Task: estimate the r²SCAN result for Ga2Te3 (I41md) (-1.5% biaxial strain in the (001) plane).
Answer: volume 34.9 Å³ per atom

Q: What does PET-OMAD-S (machine-learned potential) give for monoclinic Al₂RbCsS₄ (C2)?
A: The volume is 29.0 Å³ per atom.